Calculated properties

Within r²SCAN, an isolated 0.69 nm thick (100) slab of NbAs (space group No. 109) (4 atomic layers thick, top surface covered by an ordered oxygen overlayer at 2.4 atoms nm⁻², T = 300 K, current ∥ [010]) (remark: not checked against measurements; a slightly lower magnetic state may exist) is found to have a G$_{ball}$/W of 2.27 G₀/nm, a ballistic electrical conductance divided by cross-section area of 0.254 ×10¹⁵ S/m², a ballistic conductance per unit area relative to bulk of 5.04 and an electrical conductivity normalized to the bulk value for the same constant relaxation time of 1.97.
Within PBEsol on rescaled r2SCAN geometries, a free-standing 0.83 nm thick (10-10) film of Al3Ir (space group P63/mmc) (7 atomic layers, both faces Al-terminated, 300 K, current along [0001]) (remark: not checked against measurements) is found to have a G$_{ball}$/W of 1.80 G₀/nm, a ballistic electrical conductance divided by cross-section area of 0.168 ×10¹⁵ S/m², a ballistic conductance per unit area relative to bulk of 0.427 and an electrical conductivity normalized to the bulk value for the same constant relaxation time of 0.260.
Within r²SCAN, a free-standing 0.44 nm thick (100) film of OsSi (space group Pm-3m) (3 atomic layers, both faces Si-terminated, 300 K, current along [010]) (remark: not checked against measurements) is found to have a ballistic conductance per unit width for a Fermi level shift of -0.2 eV of 4.64 G₀/nm, a ballistic conductance per unit width for a Fermi level shift of -0.1 eV of 4.34 G₀/nm, a ballistic conductance per unit width for a Fermi level shift of +0.1 eV of 4.83 G₀/nm and a ballistic conductance per unit width for a Fermi level shift of +0.2 eV of 4.82 G₀/nm.
Within RPBE on rescaled r2SCAN geometries, a free-standing 1.12 nm thick (10-10) film of MoP (space group P-6m2) (8 atomic layers, unlike faces with the top one P-terminated, with 9.7 O atoms/nm² adsorbed in an ordered layer on the top face, 300 K, current along [0001]) (remark: not checked against measurements) is found to have a ballistic conductance per unit width for a Fermi level shift of -0.2 eV of 7.34 G₀/nm, a ballistic conductance per unit width for a Fermi level shift of -0.1 eV of 7.31 G₀/nm, a ballistic conductance per unit width for a Fermi level shift of +0.1 eV of 6.97 G₀/nm and a ballistic conductance per unit width for a Fermi level shift of +0.2 eV of 6.73 G₀/nm.
A free-standing 1.06 nm thick (100) film of TiN (space group Fm-3m) (5 atomic layers, with 5.6 O atoms/nm² adsorbed in an ordered layer on the top face, 300 K, current along [011]) was studied in RPBE on rescaled r2SCAN geometries (remark: not checked against measurements; partly reconstructed from the ideal cut), where its ballistic conductance per unit width for a Fermi level shift of -0.2 eV equals 11.8 G₀/nm, its ballistic conductance per unit width for a Fermi level shift of -0.1 eV equals 12.2 G₀/nm, its ballistic conductance per unit width for a Fermi level shift of +0.1 eV equals 14.2 G₀/nm and its ballistic conductance per unit width for a Fermi level shift of +0.2 eV equals 15.6 G₀/nm.
An isolated 0.64 nm thick (111) slab of Nb$_3$Al (space group No. 223) (9 atomic layers, Al-terminated on both sides, T = 300 K, transport along [10$\bar{1}$]) was studied in PBEsol + non-self-consistent spin-orbit coupling on rescaled r2SCAN geometries (remark: not checked against measurements), where its ballistic conductance per unit width for a Fermi level shift of -0.2 eV equals 3.46 G₀/nm, its ballistic conductance per unit width for a Fermi level shift of -0.1 eV equals 3.40 G₀/nm, its ballistic conductance per unit width for a Fermi level shift of +0.1 eV equals 2.51 G₀/nm and its ballistic conductance per unit width for a Fermi level shift of +0.2 eV equals 2.11 G₀/nm.
Within PBEsol + non-self-consistent spin-orbit coupling on rescaled r2SCAN geometries, an isolated 2.98 nm thick (100) slab of ZrN (space group No. 225) (conduction along [001] at 300 K, 13 atomic planes thick) (remark: not checked against measurements) is found to have a ballistic conductance per unit width for a Fermi level shift of -0.2 eV of 35.1 G₀/nm, a ballistic conductance per unit width for a Fermi level shift of -0.1 eV of 36.0 G₀/nm, a ballistic conductance per unit width for a Fermi level shift of +0.1 eV of 37.0 G₀/nm and a ballistic conductance per unit width for a Fermi level shift of +0.2 eV of 38.0 G₀/nm.
Within PBEsol on rescaled r2SCAN geometries, an isolated 0.61 nm thick (001) slab of PdSi (space group No. 62) (8 atomic layers thick, terminated on each side by Si 0.73 Å above the next Pd plane before relaxation, current in the [100] direction at 300 K) (remark: not checked against measurements) is found to have a G$_{ball}$/W of 2.83 G₀/nm, a ballistic electrical conductance divided by cross-section area of 0.359 ×10¹⁵ S/m², a ballistic conductance per unit area relative to bulk of 0.593 and an electrical conductivity normalized to the bulk value for the same constant relaxation time of 0.243.